| crystal | space group | method | E_g^dir − E_g (DD-r2SCANH) [eV] |
|---|---|---|---|
| Hg3BeTe4 (mercury beryllium telluride) | P-43m, cubic | DD-r2SCANH with spin-orbit coupling | 0.00 |
| Tl6TeS2 | P31m, trigonal | DD-r2SCANH with spin-orbit coupling | 0.18 |